First-principles data

Task: estimate the r2SCAN meta-GGA result for the orthorhombic Pt5Rh6Ta (010) surface (Cmmm, No. 65) (17.4 Å film).
Answer: N(E) within ~0.2 eV of E_F 1.180 states/eV per atom

Task: estimate the MVS result for a two-dimensional crystal of monoclinic ZrHfSe2Te2 (Pm, No. 6) (2 layers).
Answer: E_vac − E_VBM 5.35 eV

Task: estimate the PET-MAD-S 1.6 (machine-learned potential) result for tetragonal CuPd6As (I4/mmm, No. 139).
Answer: E_f -0.18 eV/atom

Q: What does HSEsol give for a neutral Pd interstitial in Pd3Bi2S2 (I213) (28-atom cell)?
A: The N(E) within ~0.4 eV of E_F is 0.215 states/eV per atom.